At the r²SCAN+rVV10 level, SrLa2SnO (P4/mmm, No. 123) shows a volume of 26 Å³ per atom.

At the r²SCAN+rVV10 level, K3Ce3InS8 (R-3m, No. 166) shows a volume of 28 Å³ per atom.

At the r2SCAN meta-GGA level, Rb3AsO3 (P213) shows a volume of 22 Å³ per atom.

According to r2SCAN meta-GGA, Gd2C3 (I-43d) has a volume of 15 Å³ per atom.

At the r²SCAN+rVV10 level, Rb3Ce3PaTe8 (R-3m) shows a volume of 42 Å³ per atom.

At the r2SCAN meta-GGA level, Rh2SnSi (P21/c) shows a volume of 16 Å³ per atom.

According to r2SCAN meta-GGA, YTiP (Pnma) has a volume of 19 Å³ per atom.

At the r2SCAN meta-GGA level, Sc4P2SeS (I-4m2) shows a volume of 19 Å³ per atom.

According to r2SCAN meta-GGA, AgCuF3 (P63/mmc, No. 194) has a volume of 14 Å³ per atom.

According to r²SCAN+rVV10, CsScNpSe5 (Cmcm) has a volume of 29 Å³ per atom.

At the r2SCAN meta-GGA level, TiTaMo (C2/m, No. 12) shows a volume of 17 Å³ per atom.

According to r2SCAN meta-GGA, CuMgPuSe3 (P21/m) has a volume of 22 Å³ per atom.